formula; system; functional; remark; result
hexagonal La₂O₃ with a bare (0001) surface; "surface O atom (bonded to O and 4 La; 2.1 Å below the adsorbate-free surface's top heavy atom) beside reacted SF6 (split into F4S (on La) and 2 × F (on La)), surface concentration Γ = 0.83 nm⁻²"; r2SCAN ΔSCF on r2SCAN+rVV10 geometries; "its lab check passed, but had no case like this; other products may be lower; a little less sure, as it converged slowly"; O 1s core-level binding energy (CLBE, from the surface's pre-adsorption vacuum level, aligned to one measured peak) 536.17 eV
amorphous SiO2 with 4.1 OH per nm²; "surface O atom (bonded to Si, and to Sn of the adsorbate; accepting an H bond from O; 0.4 Å below the adsorbate-free surface's top heavy atom) beside the adsorbed product of the step O-H* + Sn(NMe2)4 → O-Sn(NMe2)3* + HNMe2, coverage 0.69 per nm²"; HSE06 ΔSCF on r2SCAN+rVV10 geometries; "its lab check passed, but had no case like this; one small patch, and a learned potential made the glass; the surface is metastable, as it has a lower form; the product may have lower forms"; "O 1s core-level binding energy (CLBE, from the surface's pre-adsorption vacuum level, aligned to one measured peak) 537.34 eV; O 1s CLS relative to the substrate component -0.83 eV"
hydroxylated m-HfO₂(1̄11) slab with 2.3 singly coordinated and 2.3 bridge-bonded OH groups per nm² of surface; "surface O atom (bonded to H and Hf, and to Cu of the adsorbate; 0.1 Å above the adsorbate-free surface's top heavy atom) beside the adsorbed product of the step O-H* + Cu(hfac)(vtms) → O-Cu(vtms)* + Hhfac (vtms = vinyltrimethylsilane), surface concentration Γ = 0.76 nm⁻²"; PBEsol ΔSCF on r2SCAN+rVV10 geometries; "its lab check passed, but had no case like this; the product may have lower forms"; "O 1s core-level binding energy (CLBE, from the surface's pre-adsorption vacuum level, aligned to one measured peak) 536.60 eV; O 1s CLS relative to the substrate component 1.25 eV"
clean (0001) surface of ruthenium; "O atom (bonded to C, and to Ru of the surface; one of 2 alike) of intact adsorbed Co(CO)3(NO), surface concentration Γ = 0.99 nm⁻²"; r2SCAN ΔSCF on r2SCAN+rVV10 geometries; "its lab check passed, but had no case like this; partly dissociated, with a bond stretched by over 18%"; O 1s binding energy (referenced to the Fermi level, calibrated to one measured line) 531.02 eV
hydroxylated alpha-phase Al₂O₃ (0001) with 15.3 × 10¹⁴ bridging OH groups per cm²; "O atom (in C2CoO2; bonded to C; one of 2 alike) of the adsorbed product of the step O-H* + CoCp(CO)2 → O-Co(CO)2* + CpH, surface concentration Γ = 0.73 nm⁻²"; PBEsol ΔSCF on r2SCAN+rVV10 geometries; "its lab check passed, but had no case like this; the product may have lower forms; less sure, as electrons probably drifted into a level that the hole pulls down"; "O 1s core-level binding energy (CLBE, from the surface's pre-adsorption vacuum level, aligned to one measured peak) 537.69 eV; O 1s CLS relative to the substrate component 3.35 eV"
bare Co(0001); "O atom (in CO; bonded to C; one of 2 alike) of the adsorbed product of the step W(CO)5* → W(CO)4* + CO* (earlier: W(CO)6 dissociates at its bond to CO), coverage 1.19 per nm²"; PBEsol ΔSCF on r2SCAN+rVV10 geometries; "its lab check passed, but had no case like this; the product may have lower forms"; O 1s binding energy (referenced to the Fermi level, calibrated to one measured line) 530.82 eV
bare monoclinic ZrO2(-111); "surface O atom (bonded to 2 Zr, and to Hf of the adsorbate; 0.1 Å above the adsorbate-free surface's top heavy atom) beside the adsorbed product of the step Hf(NMe2)3* → Hf(NMe2)2* + NMe2* (earlier: Hf(NMe2)4 dissociates at its bond to NMe2), coverage 0.75 per nm²"; r2SCAN ΔSCF on r2SCAN+rVV10 geometries; "its lab check passed, but had no case like this; the product may have lower forms"; "O 1s core-level binding energy (CLBE, from the surface's pre-adsorption vacuum level, aligned to one measured peak) 535.17 eV; O 1s CLS relative to the substrate component 0.02 eV; ΔBE_initial(O 1s) vs. substrate peak -0.09 eV; final-state term of ΔEB(O 1s) relative to the substrate peak 0.11 eV"
chlorinated rutile TiO2(110), with 2.6 terminal Cl and 2.6 bridging Cl per nm²; "O atom (bonded to H and C, and to Ti of the surface; donating an H bond to Cl) of intact adsorbed MeOH, coverage 0.87 per nm²"; HSE06 ΔSCF on r2SCAN+rVV10 geometries; its lab check passed, but had no case like this; "O 1s core-level binding energy (CLBE, from the surface's pre-adsorption vacuum level, aligned to one measured peak) 539.42 eV; O 1s CLS relative to the substrate component 2.75 eV"
hydroxylated wurtzite ZnO(10-10), with 3.0 terminal OH, 3.0 bridging OH and 3.0 H2O per nm²; "surface O atom (bonded to Zn, and to Si of the adsorbate; accepting 2 H bonds from O; 0.1 Å above the adsorbate-free surface's top heavy atom) beside the adsorbed product of the step O-H* + SiMe3(NMe2) → O-SiMe3* + HNMe2, coverage 0.75 per nm²"; PBEsol ΔSCF on r2SCAN+rVV10 geometries; "its lab check passed, but had no case like this; the product may have lower forms"; "O 1s core-level binding energy (CLBE, from the surface's pre-adsorption vacuum level, aligned to one measured peak) 535.17 eV; O 1s CLS relative to the substrate component 0.13 eV"
AlN(0001) with 75% F coverage relative to the top-layer Al sites; "O atom (bonded to H and C, and to Al of the surface; donating an H bond to F) of intact adsorbed EtOH, surface concentration Γ = 1.00 nm⁻²"; PBEsol ΔSCF on r2SCAN+rVV10 geometries; "its lab check passed, but had no case like this; the slab has an unscreened polarization field; the slab's own field lowers the top's lines by roughly 0.55 eV against the substrate's; a bond of the surface opens"; O 1s core-level binding energy (CLBE, from the surface's pre-adsorption vacuum level, aligned to one measured peak) 539.80 eV
bare Al(111); "O atom (in CO; bonded to C; O-C 1.21 Å) of the adsorbed product of the step Co(C5H5)(CO)* → Co(C5H5)* + CO* (earlier: CoCp(CO)2 dissociates at its bond to CO), coverage 0.91 per nm²"; RPBE ΔSCF on r2SCAN+rVV10 geometries; "its lab check passed, but had no case like this; the product may have lower forms"; O 1s binding energy (referenced to the Fermi level, calibrated to one measured line) 530.20 eV